Calculated properties

Calculations on a surface Pt atom (bonded to 9 Pt, and to Ta of the adsorbate; 0.1 Å above the adsorbate-free surface's top heavy atom; one of 2 alike) beside the adsorbed product of the step TaCl5 → TaCl4* + Cl* on clean Pt(111) surface (coverage 0.94 per nm²) with r²SCAN+rVV10 (remark: the program warned about the relaxation's electronic state; the product may have lower forms) yield a shortest bond length Pt-Pt of 2.69 Å, a longest bond length Pt-Pt of 2.85 Å and a bond length Pt-Ta (to the adsorbate) of 2.59 Å.